First-principles data

* rhombohedral Y$_{2}$Fe$_{17}$ (R-3m), neutral Fe-site vacancy (VFe) (13-fold site), 38-atom cell: r²SCAN average DOS within approximately ±0.4 eV of the Fermi level 0.670 states/eV per atom, near-E$_{F}$ spin polarization -58.69 %, total spin moment m$_{s}$ of the cell 83.93 μB, largest atomic spin magnetic moment 3.141 μB
* ScNiCu (I4mm), substitutional Pt on the Cu site (PtCu), 1 in 9: r2SCAN+rVV10 ΔE$_{sub}$ -1.30 eV